•Si≡Si3 defect near the Al$_2$O$_3$/Si(001) interface, 0.9 Å into the Si from interface 1, the upper (001) face of Si against Al2O3, total charge 0, reaction: Si• + NH3 → Si-NH2 + H | HISS (remark: one path at one site in one model; the bonds that change differ from those named; the released atom ends up bonded, not free; not checked against measurements) | energy change from the isolated neutral dangling bond and gaseous NH$_3$ to the initial state -0.15 eV | energy of the transition state with respect to the neutral dangling bond plus free NH$_3$ 1.87 eV
Si (elemental silicon) in Fd$\bar{3}$m, No. 227, Ga on Si's site at the coherent twin boundary on (111), charge 0, carrier retained (heavily doped case), bulk site taken as zero | PBEsol on rescaled r²SCAN geometries (VASP) (remark: not checked against measurements) | site energy at 1.2 Å from the fault center (hexagonal stacking) -0.056 eV | segregation energy in a cubic-stacked layer 2.0 Å from the fault centre -0.036 eV
c-CH$_2$CH$_2$CH$_2$CH$_2$CH$_2$CH$_2$/Ru(10$\bar{1}$1) | RPBE//rev-vdW-DF2 (remark: the same calculation in rev-vdW-DF2 missed its lab check) | adsorption energy (negative values indicate binding) 0.28 eV | formation energy (reference species: CH$_4$(g), H$_2$(g)) 4.99 eV
gas-phase reaction P(NEt2)3 + H2O → P(NEt2)2(OH) + HNEt2 | transition-state theory on ωB97M-V//PBE0-D3(BJ) (remark: not checked against measurements; the barrier from the reactants' complex may be much higher) | log10 of the effective first-order rate constant in s⁻¹ for 100 Pa of coreactant at 200 °C -12.7 | log10 of the effective first-order rate constant in s⁻¹ for 100 Pa of coreactant at 300 °C -10.2 | log10 of the effective first-order rate constant in s⁻¹ for 100 Pa of coreactant at 400 °C -8.3
PF3 adsorbed on Rh(111) | r²SCAN+rVV10//rev-vdW-DF2 (remark: the same calculation in rev-vdW-DF2 missed its lab check on binding energies; the slab's lower magnetic state isn't used) | adsorption Gibbs free energy ΔG$_{ads}$(T, p) at T = 200 °C and p = 10 Pa, harmonic approximation -1.00 eV | adsorption Gibbs free energy ΔG$_{ads}$(T, p) at T = 300 °C and p = 10 Pa, harmonic approximation -0.75 eV | adsorption Gibbs free energy ΔG$_{ads}$(T, p) at T = 400 °C and p = 10 Pa, harmonic approximation -0.50 eV
B impurity at the coincidence-matched Rh(111)/Ta(110) (bcc) heterointerface, areal solute density 1/0.75 nm⁻², commensurate 6:5 surface cells, θ = 19.5°, ε(Ta) = -0.4%, -2.4% | DFT (PBEsol) (remark: the same calculation in r2SCAN missed its lab check; an idealized interface, with no sites tried inside the Ta; the conductor would break within itself first) | solute-induced change in the work of separation per solute atom in the Rice-Wang model, solute on the Ta side after fracture (negative = embrittling) 0.53 eV
O(2×1)/Mo(110) with threefold-hollow adsorption at θ_O = 0.5, Si atom (in C3H7Cl2Si; bonded to C and 2 Cl, and to O of the surface) of reacted Si(nPr)Cl3 (split into C3H7Cl2Si (on O) and Cl (on Mo)), adsorbed at a surface density of 0.89 × 10¹⁴ per cm² | r²SCAN ΔSCF on r²SCAN+rVV10 geometries (remark: its lab check passed, but had no case like this; other products may be lower) | Si 2p3/2 core-level binding energy relative to E$_F$ (calibrated against one experimental peak) 102.60 eV
Al,Ce-codoped polar orthorhombic (Pca2_1) Hf$_{0.5}$Zr$_{0.5}$O$_2$ with Al on 12.5% and Ce on 6.25% of the cation sites and compensating vacancies on 3.12% of the O sites, σ = 0, single SQS configuration, Hf$_{13}$Zr$_{13}$Al$_4$Ce$_2$O$_{62}$ | DFT (PBEsol) (remark: not checked against measurements) | unit-cell parameter a 5.239 Å | lattice constant b 4.996 Å | c-axis lattice constant 5.067 Å
(111) surface of TiN with a full oxygen overlayer where the next nitrogen layer would lie and hydrogen on every third oxygen atom, reacted Sn(NMe2)4 (split into C6H20N3Sn (with H2 from the slab, with no bond to the surface) and C2H7N (with H from the slab, with no bond to the surface)), adsorbed at a surface density of 1.08 × 10¹⁴ per cm² | r²SCAN on r²SCAN+rVV10 geometries (remark: an idealized termination; other products may be lower) | work function with the adsorbate present 3.44 eV
AlN (aluminium nitride), Sc at the Al position, uncharged defects at 1E20/cm3, mean over crystal directions | r²SCAN + T-matrix and Boltzmann transport (remark: this method missed its lab check) | lattice contribution to thermal conductivity at 300 K including boundary scattering with L$_b$ = 20 nm 31.5 W/(m K) | lattice contribution to thermal conductivity at 300 K including boundary scattering with L$_b$ = 100 nm 70.4 W/(m K) | lattice contribution to thermal conductivity at 300 K including boundary scattering with L$_b$ = 1000 nm 125 W/(m K)
Br-exchanged hydroxylated wurtzite ZnO(0001) (initially 5.6 bridging OH per nm², 3.7 OH per nm² converted to Br), 1.08 nm² surface cell | r²SCAN+rVV10 (remark: the polar slab has an unscreened field) | average Bader charge, before surface modification, on surface Zn atoms that receive 1 added Br 1.30 e | avg. Bader partial charge, surface Zn carrying 1 added Br, after modification 1.25 e | average backbond length to O before the modification for surface Zn bound to 1 of the added Br (intact backbonds only) 1.980 Å | avg. Zn-O back bond length, modified surface, intact bonds, surface Zn with 1 added Br 1.980 Å
gaseous SeO2Br, name: bromodioxoselenium | ωB97M-V//ωB97X-D3(BJ) | negative-ion energy change on relaxing from the neutral's geometry -0.51 eV
amorphous In-Ga-Zn oxide (In:Ga:Zn = 1:3:2), Ga atom (with a share of the trapped electrons; neighbours O at 1.85, 1.87 and 1.90 Å; nearest metal In at 2.57 Å; 3.33 Å from the defect) at interstitial H (charge -1; as a hydroxyl; nearest metals Ga at 2.4 Å, Ga at 2.5 Å, Zn at 2.6 Å, Zn at 2.7 Å and In at 2.8 Å) | r2SCAN meta-GGA (remark: such values missed their lab check; a learned potential made the glass; metals trap two of the electrons, and in HSE06 such forms are almost never as stable as charge +1) | nuclear quadrupole coupling constant C_Q of ⁷¹Ga -15.8 MHz | EFG asymmetry parameter η 0.27
pristine (001) facet of C54-type TiSi$_2$, surface Ti atom (bonded to 10 Si, and to Ru of the adsorbate; 2.1 Å below the adsorbate-free surface's top heavy atom) beside reacted RuO4 (split into O3Ru (on Si and Ti) and O (on Si and Ti)), adsorbed at a surface density of 0.64 × 10¹⁴ per cm² | RPBE ΔSCF on r²SCAN+rVV10 geometries (remark: its lab check passed, but had no case like this; the thin slab distorts; the surface is metastable, as it has a lower form; its calibration, in a metal, may not carry over; other products may be lower) | Ti 2p3/2 core-level binding energy relative to E$_F$ (calibrated against one experimental peak) 453.71 eV
bare Cu(111) slab, (cyclopentadienyl)tris(dimethylamido)hafnium adsorbed on a full inhibitor layer of trichloro(propyl)silane (bound by Si(nPr)Cl3 → SiC3H7Cl2* + Cl*; 2.0 per nm²), less one molecule per cell,, 1.48 nm² surface unit cell, gas-phase pressure of 10 Pa | transition-state theory on optB88-vdW//r²SCAN+rVV10 (remark: not checked against measurements; the inhibitors move aside, over an unknown barrier; with estimated vibrations) | log10 θ$_{eq}$ of the intact molecule at 250 °C, neglecting reactions -0.3
the gas-phase dissociation Al(tBu)2⁻ → Al(tBu) + tBu⁻ | ωB97M-V//ωB97X-D3(BJ) (remark: not checked against measurements) | dissociation energy at 0 K 2.52 eV
gaseous benzenethiol (PhSH), C atom (bonded to H and 2 C; C-C 1.39 to 1.40 Å; one of 2 alike), isolated molecule | r²SCAN on r²SCAN+rVV10 geometries | ground-state Bader charge of C 0.03 e | Bader charge on C in the core-hole state, including the charge of the hole -1.21 e
gaseous CrS3, name: chromium trisulfide | PBE0-D3(BJ)//ωB97X-D3(BJ) (remark: not checked against measurements; not a one-electron transition, so may not be a spectrum's first strong band) | vertical EA 3.43 eV | first VDE of the corresponding monoanion 3.57 eV
the gas-phase reaction Ba(NMe2)2 → BaH(NMe2) + MeN=CH2 | CCSD(T)//PBE0-D3(BJ) (remark: not checked against measurements; the saddle lies below the separated products) | ΔH^‡(298 K), single step 101.2 kJ mol⁻¹
SiH(NMe2)3 adsorbed on bare amorphous InGaZnO4, coverage 0.86 per nm², reacted: split into SiC6H18N3 (on O and Zn) and H (on Ga), 1 Si-H bond opened | ωB97M-V//r²SCAN+rVV10 (remark: not checked against measurements; one small patch, and a learned potential made the glass; other products may be lower) | reactive adsorption energy relative to the gas-phase molecule (negative = exothermic) -3.26 eV
monoclinic hafnium(IV) oxide in P2$_1$/c, No. 14, Hg at the Hf position, total magnetization (μB): 0 for q = +2, 1 for q = +1 | DD-r²SCAN | (+2/+1) defect level above the top of the valence band 1.25 eV | (+2/+1) defect level below the bottom of the conduction band 5.33 eV
interstitial C at the asymmetric 52.2° grain boundary (3 -4 0)/(2 -11 10) (Σ75) in CsCl-type RuAl, site ranked 3 of 125 from the most stable by a learned potential, 0.75 solute atoms per nm² | r²SCAN + Landauer transport (remark: this method missed its lab check on pure metals' clean boundaries) | impurity-induced excess boundary resistance (resistance × area) 0.105 fΩ m² | RA product 1.45 fΩ m² | mean electron reflectivity seen from the (3 $\bar{4}$ 0) grain 66.2 % | mean electron reflectivity seen from the (2 $\bar{1}$1 10) grain 66.3 % | area-normalized Landauer conductance 0.4586 ×10¹⁵ S/m²
hafnon (hafnium(IV) silicate), pair made of a vacant Hf site and H at an interstitial site, defect charge -1, C1 point symmetry | RPBE at r²SCAN's lattice (remark: further local modes may be missing) | H-O bond distance at the defect site 0.984 Å | H···O distance from the defect H atom to the nearest acceptor it points toward 2.061 Å | O-O bond distance at the defect site 1.500 Å
hydroxylated α-Al$_2$O$_3$(0001) termination with 15.3 μ-OH/nm², Cl atom (bonded to Ge; accepting 2 H bonds from O; one of 2 alike) of intact adsorbed GeCl2, adsorbed at a surface density of 0.73 × 10¹⁴ per cm² | HSE06 ΔSCF on r²SCAN+rVV10 geometries (remark: not checked against measurements) | Cl 2p3/2 XPS chemical shift referenced to the Cl atom bonded to Ge in the free GeCl$_2$ molecule -2.89 eV
amorphous Ga-Zn mixed oxide with a molar Ga-to-Zn ratio of 2:1, Zn atom (with a share of the trapped electrons; neighbours O at 1.93, 2.02 and 2.13 Å; nearest metal Ga at 2.35 Å; 3.72 Å from the defect) at interstitial H (charge -1; as a hydroxyl; nearest metals Ga at 2.4 Å, Zn at 2.4 Å, Ga at 2.7 Å, Ga at 2.9 Å and Ga at 2.9 Å) | r2SCAN meta-GGA (remark: a learned potential made the glass; metals trap two of the electrons, and in HSE06 such forms are almost never as stable as charge +1; includes a lasting rearrangement of the glass) | change in atomic-sphere s occupancy Δn$_s$ (same atom, with the defect minus without) 0.07
gaseous RhCl2(OH), name: dichloro(hydroxo)rhodium | PBE0-D3(BJ)//ωB97X-D3(BJ) (remark: not checked against measurements) | first VDE of the corresponding monoanion 3.68 eV
isolated neutral Zr–Bi atom pair, head-on approach along the lowest potential curve found, at the stated c.m. energy | scalar-relativistic ωB97M-V (remark: not checked against measurements) | closest-approach distance at 300 eV 1.000 Å | closest-approach distance at 1000 eV 0.745 Å | closest-approach distance at 3000 eV 0.541 Å
Ga-doped m-ZrO$_2$ (P21/c), 12.5 cat% Ga, with 3.12% compensating O vacancies, epitaxially strained to the (001) plane of the polar phase at +2% biaxial strain, in its own lowest-energy orientation, single Zr$_{28}$Ga$_4$O$_{62}$ SQS | r²SCAN+rVV10 | volume per cation 34.71 Å³ | mean in-plane stress (tensile positive) 1.2 GPa
bare W(110) slab, reaction [C6H17NSi2]H* + Hf(NMe2)4 → [C6H17NSi2]Hf(NMe2)3* + HNMe2 (Hf(NMe2)4 = tetrakis(dimethylamido)hafnium) at a full inhibitor layer of hexamethyldisilazane (bound by SiMe3(NHSiMe3) → Si2C6H18N* + ½ H2; 2.0 per nm²), 1.48 nm² supercell | rev-vdW-DF2//r²SCAN+rVV10 (remark: not checked against measurements) | E$_{TS}$ relative to the separated reactants 0.31 eV | barrier height measured from the adsorbed state 0.87 eV | reaction energy from the separated reactants to the adsorbed products -0.51 eV | reaction energy between isolated reactants and isolated products -0.43 eV
the gas-phase insertion RhH(CO)4 + SiH2 → Rh(SiH3)(CO)4 | transition-state theory with Eckart tunneling on CCSD(T)//ωB97X-D3(BJ) (remark: the same calculation in ωB97M-V missed its lab check on rates; a lower saddle may exist; overstated, as the saddle lies below the reactants; may be far slower at low pressure; its basis overbinds saddles with such heavy atoms, so the barrier is probably too low) | log₁₀[k$_∞$(100 °C)/(cm³ molec⁻¹ s⁻¹)] -9.4 | log₁₀[k$_∞$(200 °C)/(cm³ molec⁻¹ s⁻¹)] -9.6 | log₁₀[k$_∞$(300 °C)/(cm³ molec⁻¹ s⁻¹)] -9.9 | log₁₀[k$_∞$(400 °C)/(cm³ molec⁻¹ s⁻¹)] -10.3
amorphous In-Ga-Zn oxide (In:Ga:Zn = 4:2:3), Zn atom (bonded to 4 O; 2.45 Å from the defect) at interstitial H (charge -1; as a hydroxyl; nearest metals Zn at 2.5 Å, In at 2.5 Å, In at 2.5 Å, In at 2.7 Å and Zn at 2.9 Å) | r2SCAN meta-GGA (remark: such values missed their lab check; a learned potential made the glass; it may ionize in a larger cell; metals trap two of the electrons, and in HSE06 such forms are almost never as stable as charge +1) | ⁶⁷Zn NQCC (C_Q) 27.5 MHz | EFG asymmetry parameter η 0.57
Zr$_3$Al in Pm$\bar{3}$m, No. 221, vacant Al site | r2SCAN meta-GGA | relaxation volume in a 108-site supercell -2.2 Å³